Computed values

crystal  system  functional  remark  vertical emission energy if radiative (electron capture at charge -1) [eV]
baddeleyite-type hafnium oxide  Ca_Hf defect, total magnetic moment 1 μB for q = -1 and 0 μB for q = -2  HISS  one charge is never the lowest (negative U); such values missed their lab check  3.62